Calculated properties

Q: What does PET-OMat-S (machine-learned potential) give for trigonal RbMgCrF6 [P312, #149]?
A: The average volume per atom is 16.9 Å^3/atom.

Task: estimate the PBEsol result for trigonal Sr3MgFe2O9 [P-3m1, #164] (-1.5% biaxial strain in the (0001) plane).
Answer: magnetic moment per atom 0.00 μB/atom

Task: estimate the PBEsol result for MgSnSTe [Amm2].
Answer: ρ 4.843 g/cc, average nearest-neighbour interatomic distance 2.657 Å, lattice constant a 5.608 Å, cell length b 5.982 Å, c-axis length 6.187 Å and ⟨d_NN⟩ (Sn site, 6-fold coordination) 2.963 Å

Q: What does SCAN give for tetragonal LiLuCl4 [I4_1/a, #88]?
A: The calculated minimum direct band gap is 5.247 eV.

Task: estimate the SevenNet-l3i5 (machine-learned potential) result for rhombohedral In7PAs4Sb2 [R3m, #160].
Answer: formation energy from the elements -0.18 eV/atom

Q: What does PET-OMAD-S (machine-learned potential) give for rhombohedral Pb3SnS3Se [R3m, #160]?
A: The average volume per atom is 25.8 Å^3/atom.

Task: estimate the WC result for RbLiWO4 [P63] (remark: doubtful: it includes the strain energy of another functional's geometry).
Answer: formation energy from the elements -2.26 eV/atom

Q: What does HSE06 give for NiPbH6 [R-3m] (+2.4% biaxial strain in the (10-10) plane)?
A: The calculated band gap E_g is 2.91 eV.